[DFT (PBEsol)] Re3Ge in Pm-3n: density of states within about 0.2 eV of the Fermi energy = 0.921 states/eV per atom
[r2SCAN+D3(BJ)] Ge3SSe3Te2 in P3m1, -1.2% biaxial strain in the (0001) plane: density of states within about 0.2 eV of the Fermi energy = 0.483 states/eV per atom, avg. in-plane stress (+ = tension) = -1.095 GPa
[SOGGA11] trigonal Co3Pt2 in P-3m1, No. 164, (0001) biaxial strain, ε = -1.5%: density of states within about 0.2 eV of the Fermi energy = 1.013 states/eV per atom, spin polarisation near the Fermi level = -39.11 %, highest spin moment of any atom = 1.845 Bohr magnetons, strain-induced change in total energy = 9.818 meV per atom, avg. in-plane stress (+ = tension) = -7.887 GPa
[HSEsol+SOC] orthorhombic Nb2TaVGe2 in Immm, No. 71, lattice fixed to that of Zr2TaVGe2: density of states within about 0.2 eV of the Fermi energy = 0.475 states/eV per atom
[hybrid DFT (HSE06)] trigonal HfWNbC3 in P3m1, No. 156, lattice fixed to that of TiWNbC3: density of states within about 0.2 eV of the Fermi energy = 0.243 states/eV per atom
[HISS] Mn2Au4Cu3 in C2/m: density of states within about 0.2 eV of the Fermi energy = 0.217 states/eV per atom, spin polarisation near the Fermi level = -6.42 %, highest spin moment of any atom = 4.534 Bohr magnetons
[vdW-DF-cx] tetragonal Zn2InSb2 in I4/mmm, No. 139, (110) biaxial strain, ε = -1.2%: density of states within about 0.2 eV of the Fermi energy = 0.353 states/eV per atom, strain-induced change in total energy = 0.663 meV per atom, avg. in-plane stress (+ = tension) = -0.647 GPa
[DFT (r2SCAN)] hexagonal TiNiAl in P63/mmc, No. 194, lattice fixed to that of TiPdAl: density of states within about 0.2 eV of the Fermi energy = 0.821 states/eV per atom, spin polarisation near the Fermi level = -4.62 %, highest spin moment of any atom = 0.277 Bohr magnetons
[DFT (PBEsol)] Ce3LuTe2SeS in Pm, on the lattice of La3LuTe2SeS: density of states within about 0.2 eV of the Fermi energy = 3.144 states/eV per atom, spin polarisation near the Fermi level = 79.36 %, highest spin moment of any atom = 0.954 Bohr magnetons
[hybrid DFT (HSE06)] orthorhombic Sc3Pb7 in Cmmm, No. 65, lattice fixed to that of Gd3Pb7: density of states within about 0.2 eV of the Fermi energy = 0.505 states/eV per atom
[DFT (PBEsol)] monoclinic Al3S4 in C2/m, No. 12: density of states within about 0.2 eV of the Fermi energy = 0.178 states/eV per atom, VRH shear modulus G = 43.88 GPa, Young's modulus E in the Hill approximation = 110.0 GPa, ν_VRH = 0.254, polycrystalline P-wave velocity = 6.812 km s⁻¹, aggregate shear-wave velocity V_S = 3.914 km s⁻¹
[DFT-LDA] Sc2SbSe in R-3m, -1.2% biaxial strain in the (11-20) plane: density of states within about 0.2 eV of the Fermi energy = 0.498 states/eV per atom, mean Fermi speed = 4.823 10⁵ m/s